DFT results

Crystal	Case	Method	Remark	Energy relative to AbC AccA stacking [meV per unit cell]	van der Waals gap (distance between facing atomic planes) [angstrom]	Δφ (electrostatic potential in vacuum, above minus below) [mV]
bilayer of GaSe-type Ga2SeTe (Se-Ga-Ga-Te from the bottom) on SnSe2 with its upper layer shifted 1/6 of the cell's long diagonal from AbC CbbC stacking	stacking written bottom first, anion sites capitalized, strained to a common cell, AbC AccA stacking sits at 1/3	r2SCAN+rVV10	not checked against measurements	49.90	3.607	408.1